{"compound": "Ga5Al2SbAs6", "space_group": "R3m", "method": "PET-OMAD-S+D3(BJ) (machine-learned potential)", "remark": "without LO-TO splitting", "highest optical phonon frequency at Γ [cm⁻¹]": 376}
{"compound": "CaReBr5Cl", "space_group": "P1", "system": "at the lattice parameters of CaMnBr5Cl", "method": "DFT (LDA)", "largest on-site spin moment [Bohr magnetons]": 2.094}
{"compound": "KNaCd2BiAs", "space_group": "Imm2", "method": "PET-OMat-S (machine-learned potential)", "isotropic aggregate V_S [km/s]": 1.235, "Debye temperature (elastic) [K]": 131.4}
{"compound": "tantalum disilicide (TaSi2)", "space_group": "Cmcm", "system": "at the lattice parameters of ZrSi2", "method": "DFT-r2SCAN", "calculated E_gap [eV]": 0.00, "expt.": "unstrained TaSi2 (P6222): band gap = 0 eV (a metal, no gap)"}
{"compound": "Ti2TaMo3", "space_group": "Cmmm", "system": "+2% [100] uniaxial strain, lateral dimensions fixed", "method": "DFT (LDA)", "N(E) within ~0.2 eV of E_F [states/eV per atom]": 1.380, "strain energy [meV per atom]": 4.815, "axial stress under uniaxial loading (tensile positive) [GPa]": 5.174}
{"compound": "ZrTi3Si2Ge2", "space_group": "Pm", "method": "DFT-PBEsol", "compression modulus [GPa]": 145}
{"compound": "CdCoNiPb", "space_group": "F-43m", "method": "DFT-PBEsol", "formation enthalpy [eV per atom]": 0.30}
{"compound": "calcium oxide (CaO)", "system": "biaxially strained by +1.6% in the (111) plane", "method": "N12", "lowest ω_opt(Γ) (< 0 if imaginary) [cm⁻¹]": 247.2, "one-third of the trace of the high-frequency dielectric tensor": 3.685, "static refractive index n(0) averaged over directions": 1.919, "refractive index difference n_e − n_o": -0.012, "expt.": "unstrained CaO (Fm-3m): electronic permittivity = 3.27; unstrained CaO (lime, Fm-3m): refractive index = 1.84 (average index)"}
{"compound": "Y3PdAg2", "space_group": "P4/mmm", "method": "r2SCAN+D3(BJ)-ATM", "formation enthalpy [eV per atom]": -0.53}
{"compound": "TaTiSi2C4", "space_group": "P3m1", "method": "DFT-PBEsol", "N(E) within ~0.2 eV of E_F [states/eV per atom]": 0.294, "G_Hill [GPa]": 78.54, "Young's modulus (Voigt–Reuss–Hill average) [GPa]": 208.4, "C11 [GPa]": 356.1, "C12 [GPa]": 118.8, "C13 [GPa]": 122.8}
{"compound": "Cs2RbIrCl6", "space_group": "Fm-3m", "method": "DFT-PBEsol", "formation enthalpy [eV per atom]": -1.46}
{"compound": "RbScTe2", "space_group": "P63/mmc", "method": "r2SCAN+D3(BJ)", "lowest ω_opt(Γ) (< 0 if imaginary) [cm⁻¹]": 33.71, "one-third of the trace of the high-frequency dielectric tensor": 6.997, "static refractive index n(0) averaged over directions": 2.645}
{"compound": "AcAgOSe", "space_group": "P4/nmm", "method": "DFT-PBEsol", "lowest ω_opt(Γ) (< 0 if imaginary) [cm⁻¹]": 46.68}
{"compound": "Ir2Co5NiGe4", "space_group": "Fmm2", "method": "DFT-PBEsol", "formation enthalpy [eV per atom]": -0.11}
{"compound": "CaZnO2", "space_group": "Cmcm", "method": "DFT-PBEsol", "remark": "without LO-TO splitting", "highest optical phonon frequency at Γ [cm⁻¹]": 622}
{"compound": "Gd2B", "space_group": "R-3m", "method": "SevenNet-l3i5 (machine-learned potential)", "lowest ω_opt(Γ) (< 0 if imaginary) [cm⁻¹]": 73.54}
{"compound": "AgGa3As2Se2", "space_group": "P-4m2", "method": "DFT-r2SCAN", "formation enthalpy [eV per atom]": -0.48}
{"compound": "GaB3As2BiSb", "space_group": "Cm", "method": "DFT-r2SCAN", "volume [Å³ per atom]": 18.9}
{"compound": "NiYSe", "space_group": "Amm2", "method": "rVV10", "volume [Å³ per atom]": 18.8}
{"compound": "SrCaGaSbO6", "space_group": "I-4", "method": "r2SCAN+D3(BJ)", "remark": "doubtful", "harmonic mean of the directional hole effective masses [mₑ]": 1.447}
{"compound": "Sm6ZnCu2Al3", "space_group": "Cmmm", "method": "PET-OMat-S (machine-learned potential)", "G_Hill [GPa]": 23.24, "Young's modulus (Voigt–Reuss–Hill average) [GPa]": 61.41, "Γ-point frequency of the computational cell's topmost phonon branch [cm⁻¹]": 239.2, "E_mix (ref. Sm2ZnAl and Sm2CuAl, both P4/mmm) [meV per atom]": 2.090, "ν (Hill average)": 0.321, "aggregate compressional wave velocity V_P [km/s]": 3.597}
{"compound": "KGaO2", "space_group": "P63/mmc", "method": "DFT-r2SCAN", "formation enthalpy [eV per atom]": -1.90}
{"compound": "YInSe3", "space_group": "P3m1", "method": "r2SCAN+D3(BJ)", "calculated lowest direct bandgap [eV]": 1.034}
{"compound": "ordered Hg0.2Zn0.8S", "space_group": "I-4m2", "method": "SCAN+rVV10", "volume [Å³ per atom]": 20.4}